First-principles data

gaseous Ti(O)H2⁻, doublet, anion of: dihydridooxotitanium by ωB97X-D3(BJ) → titanium–oxygen distance 1.648 angstrom, Ti–H distance (center to ligand) 1.868 angstrom, H–Ti–H valence angle 123 °, angle between the Ti–H and Ti–O bonds 118 °
amorphous-phase In2O3, reaction In-O + HF → In-F + H-O of one molecule with one In-O bond, lowest-lying among such bonds considered by r²SCAN+rVV10 (remark: this method missed its lab check on reaction energies; a learned potential made the glass; the search is unsure in glasses with a metal; the attacked bond doesn't fully break) → net reaction energy E_rxn (reference: molecule in vacuum and empty glass matrix, negative values favorable) -1.45 eV
amorphous InGaZnO4 cooled from the melt at 3 K/ps, Ga atom (bonded to 4 O; 3.04 Å from the defect) at interstitial H (charge +1; as a hydroxyl; nearest metals In at 2.3 Å, Zn at 2.4 Å, Zn at 2.4 Å, Ga at 2.7 Å and In at 2.8 Å) by HSE06 on r²SCAN geometries (remark: such values missed their lab check; a learned potential made the glass; includes a lasting rearrangement of the glass) → ⁷¹Ga C_Q -27.0 MHz
SiCl2I adsorbed on tetragonal MoSi2(110) with mixed Mo/Si termination by rev-vdW-DF2 → shortest Cl–Mo bond length between adsorbate and surface 2.62 angstrom, shortest Si–Mo bond length between adsorbate and surface 2.48 angstrom, shortest adsorbate-surface Si-Si bond length 2.76 angstrom, shortest I–Mo bond length between adsorbate and surface 2.89 angstrom, longest chlorine-silicon bond length in the adsorbate 2.36 angstrom, Si–I bond length in the adsorbate 2.82 angstrom
reaction Ru(acac)2(CO)2(g) → Ru(s) + 11/2 C(s) + 3 CO2(g) + 7/2 CH4(g), acac: acetylacetonate by rev-vdW-DF2 (remark: this method missed its lab check, putting depositions too far uphill) → reaction energy from total electronic energies -3.04 eV, Gibbs reaction energy at 200 °C, all gases at 1 bar each -6.67 eV, Gibbs reaction energy at 300 °C, all gases at 1 bar each -7.35 eV, Gibbs reaction energy at 400 °C, all gases at 1 bar each -8.02 eV
molybdenum-for-selenium substitution paired with a neighbouring selenium vacancy within the same selenium sublayer of free-standing 1L 2H-MoSe2 by rev-vdW-DF2 → stable charge state at midgap Fermi level 0.00 e
Langmuir–Hinshelwood step Al(CH3)3Cl* + MoOCl2* → Al(CH3)2Cl* + MoO(CH3)Cl2* on Mo(110) by r²SCAN+rVV10//rev-vdW-DF2 (remark: the same calculation in rev-vdW-DF2 missed its lab check; a pose with a barely broken bond is lower; close to its periodic image, so may depend on the cell's size; a lower path, on which other bonds change too, may exist; only an estimate, as no saddle converged; the top lies below the separated reactants or products) → reaction barrier referenced to the separately adsorbed reactants -0.01 eV
single Ga atom on suspended graphene with a one-ring pore (six C atoms removed) and O substituted at its 6 rim sites by rev-vdW-DF2 on r²SCAN+rVV10 geometries (remark: the same calculation in r2SCAN+rVV10 missed its lab check) → E_ads at the most favorable site, referenced to the isolated atom, positive for binding 1.18 eV, most favorable site energy, adatom on the perfect sheet as reference -0.16 eV